Calculated properties

Ra2Pt (P-3m1) | r2SCAN+rVV10 | E_f: -0.6 eV per atom
CuNbF8 (copper niobium fluoride) (P21/c), (100) surface | r2SCAN+rVV10 | CBM depth below vacuum (semi-local functional): 8.37 eV | semi-local DFT ionization potential (IP): 10.27 eV
Li3Bi(C6H4O3N)4·4H2O (P1) | r2SCAN+D4 | E_f: -0.5 eV per atom
Li7Ba6Cu3MgGe4Si2S24 (P2) | HSE | calculated smallest direct gap: 2.51 eV
NaSr6Ni8Ir2Zn3Si2 (P-3m1) | r2SCAN+rVV10 | shear modulus: 20 GPa | Young's modulus: 51 GPa
Ca2Ge7O16 (P-4b2) | G₀W₀@r2SCAN (with r2SCAN's spin-orbit coupling added) | calculated min. direct gap (G0W0, incl. SOC): 6.03 eV | calculated direct QP gap minus fundamental QP gap (G_0W_0, SOC included): 0.04 eV
K2PbOTe(111) surface (P-1) | r²SCAN | surface energy σ: 0.2 J/m^2
Ba2MgH6 (barium magnesium hydride) (P-3m1) | r2SCAN+rVV10 | E_f: -0.6 eV per atom
YRh3O6 (yttrium rhodium oxide) (P212121) | HSE | calculated SOC-corrected band gap: 2.74 eV
ZnGa2SnAs4 (zinc gallium tin arsenide) (I-42m) | G0W0 with spin-orbit coupling | calculated band gap: 0.9 eV
orthorhombic κ-gallium sesquioxide | r²SCAN | E_f: -2.1 eV per atom; vs experiment: Ga2O3 (β, C2/m): formation enthalpy -260.3 kcal/mol, or -2.258 eV/atom (298 K)
LiCd2InS4 (lithium cadmium indium sulfide) (P2/m) | HSE06+D3 | E_f: -0.8 eV per atom
La2ScZrN4 (lanthanum scandium zirconium nitride) (P-3m1) | r²SCAN | E_f: -1.7 eV per atom
Mg24OsMo7N32 (magnesium osmium molybdenum nitride) (Cm) | r2SCANh | calculated band gap: 2.0 eV
Ba8Sr7Y9Al8O39N (Pm) | PBE0 | magnetic moment per atom: 0.0 Bohr magnetons per atom
Na3Ba4AgTe4F4(112) surface (P-42m) | r2SCAN+rVV10 | surface energy σ: 0.5 J/m^2
WRe2N (tungsten rhenium nitride) (P3m1) | r²SCAN | volume: 12 Å^3/atom
corundum-type Mg4Ta2O9 (P-3c1) | HSE | calculated smallest direct gap: 6.03 eV | calculated SOC-corrected band gap: 5.97 eV | ρ_calc: 6.20 g/cm^3 | ΔE vs. competing phases: -28 meV/atom
Ta7Si5As6S (P-4m2) | DFT-LDA | shear modulus: 113 GPa | Young's modulus: 282 GPa
Ba2TiNbO6 (Fm-3m) | r²SCAN | bulk modulus K: 180 GPa
NaInGe2N4 (Pc) | r²SCAN | E_f: -0.3 eV per atom
intermetallic La2In3Pb5(010) surface (Cmmm) | r²SCAN | vacuum work function: 4.2 eV
Ru4Ir6Sb11Te9 (P1) | r2SCAN+rVV10 | ρ_calc: 10.04 g/cm^3 | ΔE vs. competing phases: 65 meV/atom | cohesion energy: 4.57 eV per atom | total DOS at the Fermi energy: 0.15 per eV per atom
PrCoGe (praseodymium cobalt germanide) (P4/nmm), (001) surface, NM calculation | r²SCAN | vacuum work function: 2.4 eV
AuZn16Ge8Si8As31 (P1) | r2SCANh | calculated SOC-corrected band gap: 0.94 eV | ΔE vs. competing phases: 19 meV/atom
CdI (P-3m1) | r2SCAN+rVV10 | bulk modulus K: 16 GPa
silicon(II) chloride (Pnma) | r2SCAN+rVV10 | ρ_calc: 2.02 g/cm^3 | ΔE vs. competing phases: 75 meV/atom | cohesion energy: 3.66 eV per atom
tricopper germanide (I4/mmm) | r²SCAN | volume: 12 Å^3/atom
TiRuTe (titanium ruthenium telluride) (F-43m) | r²SCAN | bulk modulus K: 158 GPa
intermetallic Co2Ni2Cu (I4/mmm) | r²SCAN | maximum local magnetic moment: 1.99 μB | magnetic polarization J: 1.06 T | spin polarization ratio at the Fermi energy (absolute value): 58 % | lowest energy among non-FM spin configurations, referenced to FM: 6 meV per magnetic atom
MgGa3SnP5 (magnesium gallium tin phosphide) (P1) | r²SCAN | shear modulus: 43 GPa | Young's modulus: 110 GPa
Li3In4N4 (lithium indium nitride) (R3m) | r²SCAN | calculated band gap: 0.6 eV